Mn3Sn (Pmmn); r²SCAN; Mn 3d electron count per atom (filled states): 5.7; mean energy of the filled manganese 3d states measured from the Fermi level: -3.27 eV; Sn 5s electron count per atom (filled states): 1.5; mean energy of the filled tin 5s states measured from the Fermi level: -8.60 eV; Sn 5p electron count per atom (filled states): 3.6; mean energy of the filled tin 5p states measured from the Fermi level: -3.79 eV
ZrRb₂CsCl₈ (P2/m, No. 10); r2SCAN+rVV10; Cs 5p electron count per atom (filled states): 6.0; cesium 5p band centre (filled states only, valence band top at zero): -6.84 eV; Rb 4p electron count per atom (filled states): 6.0; rubidium 4p band centre (filled states only, valence band top at zero): -9.18 eV; Zr 4d electron count per atom (filled states): 2.4; Cl 3p electron count per atom (filled states): 5.5
AuMgTlSe₂ (P2/c, No. 13); r2SCAN+rVV10; Tl 6s electron count per atom (filled states): 1.9; thallium 6s band centre (filled states only, valence band top at zero): -4.59 eV; Tl 6p electron count per atom (filled states): 0.9; Au 5d electron count per atom (filled states): 9.6; gold 5d band centre (filled states only, valence band top at zero): -3.36 eV; Se 4p electron count per atom (filled states): 4.9
Cu₂EuBaS₂F₂ (P4mm, No. 99); r²SCAN; Cu 3d electron count per atom (filled states): 9.8; copper 3d band centre (filled states only, valence band top at zero): -3.50 eV; S 3p electron count per atom (filled states): 5.0; sulfur 3p band centre (filled states only, valence band top at zero): -5.24 eV; F 2p electron count per atom (filled states): 5.6; fluorine 2p band centre (filled states only, valence band top at zero): -7.29 eV
Cs₂GeB₄S₉ (C2, No. 5); r2SCAN+rVV10; Cs 5p electron count per atom (filled states): 6.0; cesium 5p band centre (filled states only, valence band top at zero): -7.83 eV; Ge 4s electron count per atom (filled states): 1.2; germanium 4s band centre (filled states only, valence band top at zero): -10.15 eV; Ge 4p electron count per atom (filled states): 2.2; B 2p electron count per atom (filled states): 2.3
SrAlSi (P63/mmc); r²SCAN; Al 3p electron count per atom (filled states): 2.5; mean energy of the filled aluminum 3p states measured from the Fermi level: -3.18 eV; Si 3p electron count per atom (filled states): 3.5; mean energy of the filled silicon 3p states measured from the Fermi level: -2.97 eV
Ba2AgSi (R3m); r2SCAN+rVV10; Ba 5p electron count per atom (filled states): 6.0; mean energy of the filled barium 5p states measured from the Fermi level: -14.26 eV; Ag 4d electron count per atom (filled states): 9.8; mean energy of the filled silver 4d states measured from the Fermi level: -5.22 eV; Si 3p electron count per atom (filled states): 4.0; mean energy of the filled silicon 3p states measured from the Fermi level: -1.68 eV
Ga₃ZnIr₄La₂ (P4̄m2, No. 115); r²SCAN; Zn 3d electron count per atom (filled states): 9.9; mean energy of the filled zinc 3d states measured from the Fermi level: -7.25 eV; Ga 4s electron count per atom (filled states): 1.2; mean energy of the filled gallium 4s states measured from the Fermi level: -7.13 eV; Ga 4p electron count per atom (filled states): 2.2; mean energy of the filled gallium 4p states measured from the Fermi level: -3.36 eV